Calculated properties

[RPBE//r2SCAN+rVV10] clean InN(0001)-2×2 with In adatoms, reaction B(C2H5)3(g) → B(C2H5)2* + C2H5* (dissociative adsorption; B(C2H5)2 goes to the In adatom and C2H5 to the In rest atom) at an adatom and the nearest rest atom (bare In and bare In), 1.30 nm² cell (remark: r2SCAN+rVV10 missed its lab check on barriers; its electronic state is in doubt; the path was followed in a higher electronic state; the surface has already gained unpaired spins): surface reaction barrier from the adsorbed reactant, E_act = 1.38 eV, energetic span of the reaction path (largest rise from any state to a later one) = 1.86 eV
[HISS] normal Si–Si bond in the vicinity of the Si(001)-SiO2 interface (model no. 3), 1.6 Å into the Si from interface 1, total charge 0, reaction: Si-Si + H2S → Si-SH + H-Si (remark: one path at one site in one model; an end point may not be fully relaxed; the products have a lower arrangement; not checked against measurements): reaction energy = 1.12 eV